DFT results

We ran PBE+D3 on Li4SrSe2I2 [P4/mmm, No. 123] and found that its conduction-band effective mass is 0.47 m0.

When double perovskite MgPb2TeO6 [Fm-3m, No. 225] is calculated with r2SCAN meta-GGA, the conduction-band effective mass is 0.49 m0.

We ran r2SCAN meta-GGA on MgInAlO4 [Imma, No. 74] (under biaxial strain of -2.25% in the (001) plane) and found that its conduction-band effective mass is 0.33 m0.

We ran DFT-LDA on Sn2GeSi3N8 [Pm] and found that its conduction-band effective mass is 0.35 m0.